First-principles data

Crystal & Space group & Method & Remark & Theoretical band gap [eV] \\
\hline
C8H10K2N2Zn & C2/c, #15 & HSE06 & - & 6.1 \\
radium strontium fluoride (RaSr2F6) & I4/mmm, #139 & HSE06 & - & 8.0 \\
chalcopyrite CaGeN2 & - & GW (G0W0@r2SCAN) & - & 4.3 \\
Sr2RhInN & P4/mmm & r²SCAN & - & 0.0 \\
Ba3P2Se8 & P21/c & HSE06 & - & 2.0 \\
Y4SiTeS2 & P2/m, #10 & HSE06 & - & 0.0 \\
BaBi2F12 & P-1 & HSE06 & - & 4.8 \\
Mn-Fe-Ga compound Mn2FeGa & P4/mmm, #123 & r²SCAN & - & 0.0 \\
lithium vanadium molybdenum oxide (LiVMoO6) & Cm, #8 & HSE06 & - & 4.2 \\
palladium titanium sulfide (PdTi4S8) & F-43m, #216 & HSE06 & - & 0.0 \\
MoWFe2Ba4O12 & C2, #5 & HSE06 & - & 1.6 \\
zinc metaarsenite (ZnAs2O4) & P4_2/mbc, #135 & HSE06 & - & 4.2 \\
K3SmDy2S6 & C2/m & r2SCAN+rVV10 & 4f levels left out & 2.6 \\
magnesium titanium sulfide (MgTi4S8) & C2/m, #12 & r²SCAN & - & 0.0 \\
potassium erbium chloride (K3ErCl6) & P2_1/c, #14 & HSE06 & 4f levels left out & 6.7 \\
C12H20Cl2ORuS & P-1 & HSE06 & - & 3.6 \\
ZnAl6 & Cmcm & r²SCAN & - & 0.0 \\
KMgGaF6 & Imma & HSE06 & - & 7.9 \\
sodium iridium hydride (Na3IrH6) & Pnma, #62 & HSE06 & - & 4.7 \\
Ag2GeBr4 & Fdd2, #43 & r2SCAN+rVV10 & - & 2.3 \\
Na2MgHfSe4 & P2/m & HSE06 & - & 1.7 \\
Nb3Ni4As4 & Pm & r²SCAN & - & 0.0 \\
La3BiPN & P21/m & HSE06 & - & 0.0 \\
monoclinic terbium niobate & - & HSE06 & 4f levels left out & 5.2 \\
Hf-Mn-Ir compound Hf2MnIr & Fm-3m, #225 & r²SCAN & - & 0.0 \\
Na2TiO2S & C2/c & HSE06 & - & 3.9 \\
RuRb2O2F4 & C2/m, #12 & HSE06 & - & 3.1 \\
barium vanadium oxide (BaV6O11) & Cmcm, #63 & HSE06 & - & 1.4 \\
Y8CTe4S3 & R-3m, #166 & HSE06 & - & 0.0 \\
FeZn2SbO6 & R3, #146 & HSE06 & - & 3.6 \\
sodium copper silver arsenide (Na4CuAgAs2) & C2/m, #12 & HSE06 & - & 1.3 \\
cadmium hypophosphite (Cd(H2PO2)2) & C2/c, #15 & r2SCAN+rVV10 & - & 5.2 \\